{"formula": "Sc4Au3In", "sg": "R-3m", "xc": "HSE06 hybrid DFT", "electronic DOS in a window of about ±0.2 eV centered on the Fermi energy [states/eV per atom]": 0.497}
{"formula": "hexagonal ScTi5", "sg": "No. 189", "case": "on the lattice of ScZr5", "xc": "LAK", "electronic DOS in a window of about ±0.2 eV centered on the Fermi energy [states/eV per atom]": 1.367}